Compound & Case & Method & Remark & Local moment on the W atom (charge +5, in its PAW sphere) [μB] & Local moment on the W atom (charge +4, in its PAW sphere) [μB] & Local moment on the W atom (charge +3, in its PAW sphere) [μB] & Local moment on the W atom (charge +1, in its PAW sphere) [μB] \\
\hline
bixbyite O$_{3}$Sc$_{2}$ & W interstitial & DFT-r2SCAN & the spin is unsure; a lower state may be missing & 0.66 & 1.39 & 2.07 & 0.72 \\